DFT results

| compound | symmetry | system | theory | remark | result |
|---|---|---|---|---|---|
| zinc-blende GaAs | F-43m | Te on As's site next to a vacancy of Ga, net spin 2 μB at charge 0 and 1 μB at charge -1 | HISS | - | mass-weighted displacement ΔQ between the charge states (0/-1) 3.57 amu^½ Å; largest displacement of an atom between the charge states (0/-1) 0.17 Å |
| α-GaN | - | (As_{N}–V_{N}) defect complex, net magnetization 0 μB (q = +3), 1 μB (q = +2), metastable geometry for q = +2 | r²SCAN | one charge is never the lowest (negative U); one charge would lose its carrier to a band | mass-weighted displacement ΔQ between the charge states (+3/+2) 4.21 amu^½ Å; largest displacement of an atom between the charge states (+3/+2) 0.29 Å |
| sinoite (Si2N2O) | - | Sb_{Si}, net magnetization 1 μB (q = -2), 0 μB (q = -3), metastable geometry for q = -3 | HSE | one charge is never the lowest (negative U); the same atoms are lower as another defect | mass-weighted displacement ΔQ between the charge states (-2/-3) 2.92 amu^½ Å; largest displacement of an atom between the charge states (-2/-3) 0.46 Å |
| quartz (SiO2) | P3221 | (Zr_{Si}–Li_{i}) defect complex, N↑ − N↓ equivalent to 1 μB at q = 0 and 0 μB at q = -1 | HISS | - | mass-weighted displacement ΔQ between the charge states (0/-1) 10.84 amu^½ Å; largest displacement of an atom between the charge states (0/-1) 1.63 Å |
| rutile TiO2 | - | vanadium-on-Ti substitution, N↑ − N↓ equivalent to 0 μB at q = +1 and 1 μB at q = 0 | r²SCAN | depends on the cell's size | mass-weighted displacement ΔQ between the charge states (+1/0) 2.98 amu^½ Å; largest displacement of an atom between the charge states (+1/0) 0.17 Å |
| bixbyite In2O3 | Ia-3 | Rh on In's site, on the In site with 6 O neighbours at a mean 2.18 Å, net spin 2 μB at charge +2 and 1 μB at charge +1 | HSE | - | mass-weighted displacement ΔQ between the charge states (+2/+1) 1.97 amu^½ Å; largest displacement of an atom between the charge states (+2/+1) 0.16 Å |
| wurtzite AlN | - | (Mg_{Al}–V_{Al}) defect complex, N↑ − N↓ equivalent to 2 μB at q = -2 and 1 μB at q = -3 | r²SCAN | the pair isn't bound at some charges | mass-weighted displacement ΔQ between the charge states (-2/-3) 1.07 amu^½ Å; largest displacement of an atom between the charge states (-2/-3) 0.12 Å |
| β-Si3N4 | - | (C_{N}–H_{i}) defect complex, N site with 3 Si ligands, mean bond length 1.74 Å, net spin moment 1 μB when the charge is -1 and 0 μB when it is -2, metastable geometry at charge -1 | HSE | one charge is never the lowest (negative U); the pair isn't bound at some charges | mass-weighted displacement ΔQ between the charge states (-1/-2) 1.56 amu^½ Å; largest displacement of an atom between the charge states (-1/-2) 0.99 Å |
| cubic BAs | F-43m | Cu substitutional on B, net spin 2 μB at charge 0 and 1 μB at charge -1 | r²SCAN | the spin is unsure | mass-weighted displacement ΔQ between the charge states (0/-1) 1.06 amu^½ Å; largest displacement of an atom between the charge states (0/-1) 0.05 Å |
| ZrHfO4 | Pc | Si_{Hf}, net magnetization 0 μB (q = 0), 1 μB (q = -1), metastable geometry for q = 0 | DD-r2SCAN | - | mass-weighted displacement ΔQ between the charge states (0/-1) 5.23 amu^½ Å; largest displacement of an atom between the charge states (0/-1) 0.52 Å |
| c-BN | - | N_{B}, net magnetization 1 μB (q = -1), 0 μB (q = -2), metastable geometry for q = -2 | HSE | - | mass-weighted displacement ΔQ between the charge states (-1/-2) 0.84 amu^½ Å; largest displacement of an atom between the charge states (-1/-2) 0.13 Å |
| Ge on Si's site near the interface of HfO2/SiO2 on Si(001) | - | 1.2 Å into the amorphous SiO2 from interface 2, the first interface of SiO2 with HfO2, at a site bonded to 4 O | HSE | one site in one model; one charge is only metastable; includes a wider rearrangement of the stack; this method missed its lab check; includes rebonding | mass-weighted displacement ΔQ between the charge states (-1/-2) 7.9 amu^½ Å |
| monoclinic HfO2 | P21/c | W on Hf's site next to a vacancy of Hf, net spin 0 μB at charge 0 and 1 μB at charge -1 | HISS | one charge is never the lowest (negative U) | mass-weighted displacement ΔQ between the charge states (0/-1) 6.04 amu^½ Å; largest displacement of an atom between the charge states (0/-1) 1.13 Å |
| MgO | Fm-3m | Au on Mg's site, net spin 1 μB at charge 0 and 0 μB at charge -1 | HSE | - | mass-weighted displacement ΔQ between the charge states (0/-1) 1.67 amu^½ Å; largest displacement of an atom between the charge states (0/-1) 0.15 Å |
| bixbyite Y2O3 | - | Zn_{Y}, Y site with 6 O ligands, mean bond length 2.28 Å, net spin moment 3 μB when the charge is +2 and 2 μB when it is +1, metastable geometry at charge +2 | DD-r2SCAN | the same atoms are lower as another defect | mass-weighted displacement ΔQ between the charge states (+2/+1) 2.92 amu^½ Å; largest displacement of an atom between the charge states (+2/+1) 0.21 Å |
| zinc blende ZnSe | - | Se_{i}, N↑ − N↓ equivalent to 1 μB at q = +1 and 0 μB at q = 0 | r²SCAN | - | mass-weighted displacement ΔQ between the charge states (+1/0) 3.78 amu^½ Å; largest displacement of an atom between the charge states (+1/0) 0.28 Å |
| α-Al2O3 | R-3c | Zn on Al's site next to interstitial H, net spin 0 μB at charge 0 and 1 μB at charge -1, in a metastable form at charge -1 | HISS | one charge is never the lowest (negative U) | mass-weighted displacement ΔQ between the charge states (0/-1) 2.69 amu^½ Å; largest displacement of an atom between the charge states (0/-1) 1.07 Å |
| C | Fd-3m | (Ge_{C}–Mg_{C}) defect complex, N↑ − N↓ equivalent to 0 μB at q = 0 and 1 μB at q = -1 | HSE | it has rearranged away from the named sites | mass-weighted displacement ΔQ between the charge states (0/-1) 2.10 amu^½ Å; largest displacement of an atom between the charge states (0/-1) 0.37 Å |
| hexagonal La2O3 | P-3m1 | N on O's site, net spin 1 μB at charge +2 and 0 μB at charge +1 | HISS | one charge is never the lowest (negative U) | mass-weighted displacement ΔQ between the charge states (+2/+1) 3.65 amu^½ Å; largest displacement of an atom between the charge states (+2/+1) 0.30 Å |
| rutile SnO2 | P42/mnm | C_{O}, N↑ − N↓ equivalent to 0 μB at q = 0 and 1 μB at q = -1 | HSE | one charge is never the lowest (negative U); a lower electronic state was found | mass-weighted displacement ΔQ between the charge states (0/-1) 1.97 amu^½ Å; largest displacement of an atom between the charge states (0/-1) 0.09 Å |
| beta-Ga2O3 | C2/m | S on O's site next to a vacancy of O, on the O site with 3 Ga neighbours at a mean 1.91 Å and the O site with 4 Ga neighbours at a mean 2.01 Å, net spin 0 μB at charge +2 and 1 μB at charge +1, in a metastable form at charge +1 | HISS | one charge is never the lowest (negative U) | mass-weighted displacement ΔQ between the charge states (+2/+1) 3.06 amu^½ Å; largest displacement of an atom between the charge states (+2/+1) 0.18 Å |
| interstitial O near the a-SiO2/a-InGaZnO4 interface | - | 4.7 Å inside amorphous InGaZnO4 from interface 1, 1×Ga + 1×In + 1×O bonding in charge state +2, 2×Ga + 2×In in charge state -2 | HSE | one site in one model; a metastable level; its depth differs with its charge; this method missed its lab check; includes rebonding | mass-weighted displacement ΔQ between the charge states (+2/+1) 17.8 amu^½ Å |
| diamond cubic Si | - | (Ga_{Si}–Ga_{Si}) defect complex, N↑ − N↓ equivalent to 0 μB at q = 0 and 1 μB at q = -1 | r²SCAN | - | mass-weighted displacement ΔQ between the charge states (0/-1) 2.10 amu^½ Å; largest displacement of an atom between the charge states (0/-1) 0.16 Å |
| interstitial O near the interface of amorphous La2O3 on amorphous SiO2 | - | 3.2 Å into the amorphous La2O3 from interface 1, bonded to 4 La + 1 O at charge +2, bonded to 4 La at charge -2 | HSE | one site in one model; a metastable level; includes a wider rearrangement of the stack; the defect moves or rebonds away from this site; not converged with the cell's size; this method missed its lab check; includes rebonding | mass-weighted displacement ΔQ between the charge states (+2/+1) 5.5 amu^½ Å |
| V_N near the interfaces of SiO2 on polar-terminated GaN | - | GaN (000-1) N-face against SiO2, interface 2, 3.2 Å into GaN, site bonded to 4 Ga | HSE | one site in one model; not converged with the cell's size; this method missed its lab check; includes rebonding | mass-weighted displacement ΔQ between the charge states (+3/+1) 12.9 amu^½ Å |
| arsenic vacancy near the interface between HfO2 and In-terminated InAs(001) | - | at 1.9 Å into InAs off interface 1, the cation-terminated InAs (001) upper face bordering HfO2, with bonds to 4 In | HSE | one site in one model; one charge is only metastable; includes a wider rearrangement of the stack; not converged with the cell's size; this method missed its lab check; includes rebonding | mass-weighted displacement ΔQ between the charge states (-1/-3) 16.8 amu^½ Å |
| monoclinic ZrO2 | P21/c | Be_{Zr}, net magnetization 0 μB (q = 0), 1 μB (q = -1), metastable geometry for q = 0 | HISS | it has rearranged away from the named sites; the same atoms are lower as another defect; one charge is never the lowest (negative U) | mass-weighted displacement ΔQ between the charge states (0/-1) 4.27 amu^½ Å; largest displacement of an atom between the charge states (0/-1) 0.50 Å |
| ZnGaInO4 | P2/m | (Hf_{In}–F_{i}) defect complex, cation-ordered structure, In site coordinated by 6 O, average distance 2.19 Å, total magnetic moment 1 μB for q = +1 and 0 μB for q = 0, metastable configuration for q = +1 | HISS | - | mass-weighted displacement ΔQ between the charge states (+1/0) 8.55 amu^½ Å; largest displacement of an atom between the charge states (+1/0) 0.89 Å |
| an N vacancy near the interface of Al2O3 on Al0.25Ga0.75N(0001) | - | 6.1 Å into the Al0.25Ga0.75N from interface 2, the N face, (000-1), of Al0.25Ga0.75N against Al2O3, at a site bonded to 4 Ga | HSE | one site in one model; not converged with the cell's size; this method missed its lab check | mass-weighted displacement ΔQ between the charge states (+3/+1) 7.4 amu^½ Å |
| 2H-WSe2 | - | Ti_{W}, N↑ − N↓ equivalent to 0 μB at q = 0 and 1 μB at q = -1 | DD-r2SCAN | the spin is unsure | mass-weighted displacement ΔQ between the charge states (0/-1) 0.46 amu^½ Å; largest displacement of an atom between the charge states (0/-1) 0.01 Å |
| zinc-blende GaP | F-43m | interstitial Ga, net spin 1 μB at charge +2 and 0 μB at charge +1, in a metastable form at charge +1 | r²SCAN | - | mass-weighted displacement ΔQ between the charge states (+2/+1) 0.78 amu^½ Å; largest displacement of an atom between the charge states (+2/+1) 0.03 Å |
| 2H-MoS2 | P63/mmc | interstitial H, net spin 1 μB at charge 0 and 0 μB at charge -1 | r²SCAN | - | mass-weighted displacement ΔQ between the charge states (0/-1) 1.11 amu^½ Å; largest displacement of an atom between the charge states (0/-1) 0.21 Å |